Calculated properties

| Crystal | Space group | Functional | Result |
|---|---|---|---|
| C14H12CoN4O5 | No. 12 | r2SCAN+rVV10 | average partial charge on cobalt by Bader partitioning 1.44 e; average partial charge on carbon by Bader partitioning 0.33 e; average partial charge on oxygen by Bader partitioning -1.26 e; average partial charge on nitrogen by Bader partitioning -0.51 e; average partial charge on hydrogen by Bader partitioning 0.19 e |
| AsCuSe | No. 164 | r2SCAN meta-GGA | average partial charge on copper by Bader partitioning 0.38 e; average partial charge on arsenic by Bader partitioning -0.02 e; average partial charge on selenium by Bader partitioning -0.37 e |
| KNaTlI3 | P21/m | r2SCAN+rVV10 | average partial charge on potassium by Bader partitioning 0.85 e; average partial charge on sodium by Bader partitioning 0.85 e; average partial charge on thallium by Bader partitioning 0.54 e; average partial charge on iodine by Bader partitioning -0.75 e |
| SrMg2CoH8 | P-3m1 | r2SCAN meta-GGA | average partial charge on strontium by Bader partitioning 1.52 e; average partial charge on magnesium by Bader partitioning 1.68 e; average partial charge on cobalt by Bader partitioning 0.03 e; average partial charge on hydrogen by Bader partitioning -0.61 e |
| Fe2MoP12 | No. 60 | r2SCAN meta-GGA | average partial charge on molybdenum by Bader partitioning 0.97 e; average partial charge on iron by Bader partitioning 0.33 e; average partial charge on phosphorus by Bader partitioning -0.14 e |
| Ca3Ga2Zn | No. 65 | r2SCAN meta-GGA | average partial charge on calcium by Bader partitioning 1.30 e; average partial charge on zinc by Bader partitioning -1.16 e; average partial charge on gallium by Bader partitioning -1.37 e |
| Al3C3Cr4V2 | No. 15 | r2SCAN meta-GGA | average partial charge on vanadium by Bader partitioning 1.06 e; average partial charge on chromium by Bader partitioning 0.58 e; average partial charge on aluminum by Bader partitioning 0.12 e; average partial charge on carbon by Bader partitioning -1.60 e |
| AlAu2Zn2 | No. 59 | r2SCAN meta-GGA | average partial charge on gold by Bader partitioning -1.40 e; average partial charge on zinc by Bader partitioning 0.50 e; average partial charge on aluminum by Bader partitioning 1.81 e |
| Li4Se4Th | No. 12 | r2SCAN meta-GGA | average partial charge on lithium by Bader partitioning 0.89 e; average partial charge on thorium by Bader partitioning 2.22 e; average partial charge on selenium by Bader partitioning -1.45 e |
| Ra3In4O9 | R-3m | r2SCAN meta-GGA | average partial charge on radium by Bader partitioning 1.59 e; average partial charge on indium by Bader partitioning 1.90 e; average partial charge on oxygen by Bader partitioning -1.38 e |
| IrMg2Zr | No. 216 | r2SCAN meta-GGA | average partial charge on magnesium by Bader partitioning 1.49 e; average partial charge on zirconium by Bader partitioning 1.15 e; average partial charge on iridium by Bader partitioning -4.13 e |
| C14H11ClN4O2S | No. 2 | r2SCAN+rVV10 | average partial charge on carbon by Bader partitioning 0.22 e; average partial charge on hydrogen by Bader partitioning 0.19 e; average partial charge on oxygen by Bader partitioning -1.39 e; average partial charge on nitrogen by Bader partitioning -1.32 e; average partial charge on sulfur by Bader partitioning 3.12 e; average partial charge on chlorine by Bader partitioning -0.23 e |
| double perovskite IrO6Sr2Yb | - | r2SCAN meta-GGA | average partial charge on strontium by Bader partitioning 1.63 e; average partial charge on ytterbium by Bader partitioning 2.06 e; average partial charge on iridium by Bader partitioning 2.07 e; average partial charge on oxygen by Bader partitioning -1.23 e |
| BaCr2O12Se4 | No. 2 | r2SCAN+U | average partial charge on barium by Bader partitioning 1.71 e; average partial charge on chromium by Bader partitioning 1.95 e; average partial charge on selenium by Bader partitioning 2.07 e; average partial charge on oxygen by Bader partitioning -1.16 e |
| Mg2Pd8Zr | No. 12 | r2SCAN meta-GGA | average partial charge on magnesium by Bader partitioning 1.59 e; average partial charge on zirconium by Bader partitioning 1.83 e; average partial charge on palladium by Bader partitioning -0.63 e |
| Ca2RhGa2 | C2/m | r2SCAN meta-GGA | average partial charge on calcium by Bader partitioning 1.34 e; average partial charge on rhodium by Bader partitioning -1.27 e; average partial charge on gallium by Bader partitioning -0.70 e |